Within r²SCAN+rVV10, a neutral Cr-on-Zn antisite in CrCo2Zn2 [I4/mmm] (25-atom cell) (remark: doubtful) is found to have a spin polarization ratio near the Fermi energy of 23.66 % and a maximum local spin moment of 3.163 μ_B.

The (010) surface plane of orthorhombic Au4CuGa2 [No. 55] (12.0 Å thick film) was studied in r²SCAN, where its vacuum work function equals 4.7 eV.

The (0001) surface plane of hexagonal TiIr3 [No. 194] (8.8 Å thick film) was studied in r²SCAN, where its surface energy σ equals 2.6 J m-2.

Within HSE06, the (10-10) surface plane of trigonal WTi2O6 [No. 162] (12.9 Å thick film) is found to have a density of states within about 0.2 eV of the Fermi energy of 0.102 states/eV per atom, a spin polarization ratio near the Fermi energy of 99.65 % and a maximum local spin moment of 0.692 μ_B.

Within PBEsol, the (10-10) surface plane of rhombohedral La4AuAg2Ga [No. 166] (4.6 Å thick film) is found to have a vacuum work function of 2.9 eV.

A neutral silver vacancy in tetragonal CoNi2AgAl4 [No. 123] (supercell of 32 atoms) was studied in PBEsol, where its density of states within about 0.4 eV of the Fermi energy equals 0.491 states/eV per atom, its spin polarization ratio near the Fermi energy equals -5.25 % and its maximum local spin moment equals 0.385 μ_B.

rhombohedral BeHg3TeS3 [No. 160] was studied in r²SCAN, where its longitudinal wave speed cL in a polycrystal equals 3.347 km/s, its polycrystalline shear wave velocity equals 1.684 km/s and its Debye temperature from elastic wave velocities equals 192.8 K.

Arsenic on the sulfur site in tetragonal MgCd2HgS4 [No. 121] (1 out of 16) was studied in r²SCAN, where its cell parameter a equals 5.795 Å, its unit cell dimension c equals 11.91 Å, its average nearest-neighbor distance at the 4-coordinate dopant site equals 2.591 Å and its per-atom volume change ΔV/V0 equals 0.767 %.

triclinic La6As2P3S [No. 2] was studied in SCAN+rVV10, where its density of states within about 0.4 eV of the Fermi energy equals 0.203 states/eV per atom.

tetragonal MgPt6Ga [No. 123] was studied in rev-vdW-DF2, where its density of states within about 0.4 eV of the Fermi energy equals 0.654 states/eV per atom.

The (110) surface plane of orthorhombic NbMo2Pt [No. 40] (10.2 Å thick film) was studied in HSE06, where its vacuum work function equals 4.3 eV.

Within r²SCAN, selenium on the sulfur site (next to 1 Mo and 2 Re) in orthorhombic NbMo2ReS8 [No. 25] (1 out of 16) (remark: doubtful: the cells may differ in a second way, such as a distortion that only some of them made, so their differences needn't come from the stated change) is found to have a density of states within about 0.4 eV of the Fermi energy of 0.343 states/eV per atom.